{"formula": "P", "sg": "No. 164", "xc": "r2SCAN+rVV10 shifted to the HSE06 gap", "theoretical blueshift of the absorption onset from the bandgap [eV]": 1.66, "E_onset (direct absorption, α = 10/μm) [eV]": 2.80, "direct absorption coefficient at 589 nm [per μm]": 0.00, "maximum theoretical PV efficiency for a 0.5-micrometer-thick absorber (direct absorption only) [%]": 2.8}
{"formula": "BaI₅La", "sg": "No. 11", "xc": "r2SCAN+rVV10", "average volume of barium atoms by Bader partitioning [Å3]": 28.7, "average volume of lanthanum atoms by Bader partitioning [Å3]": 23.2, "average volume of iodine atoms by Bader partitioning [Å3]": 50.0}
{"formula": "Al₄O₇Sn", "sg": "No. 31", "xc": "r2SCAN shifted to the HSE06 gap", "E_onset (direct absorption, α = 1/μm) [eV]": 5.08, "theoretical blueshift of the absorption onset from the bandgap [eV]": 0.41, "E_onset (direct absorption, α = 10/μm) [eV]": 5.34, "direct absorption coefficient at 589 nm [per μm]": 0.00, "maximum theoretical PV efficiency for a 0.5-micrometer-thick absorber (direct absorption only) [%]": 0.0}
{"formula": "AgAlCl₅", "sg": "No. 15", "xc": "r2SCAN+rVV10", "VB1–VB2 splitting in the spin channel of the VBM [eV]": 0.00}